| Compound | System | Theory | Remark | CTL (+1/0) referenced to the VBM of single-layer WSe2 [eV] | CTL (0/-1) referenced to the VBM of single-layer WSe2 [eV] |
|---|---|---|---|---|---|
| hydrogen interstitial (H_i) in the vicinity of the monolayer WSe2/a-HfO2 interface | interface 1, 0.3 Å deep in monolayer WSe2, binds 1 O when in charge state +1 and 1 Hf when in charge state -1 | HISS | one site in one model; one charge is only metastable; the same calculation in HSE06 missed its lab check | 3.49 | -0.07 |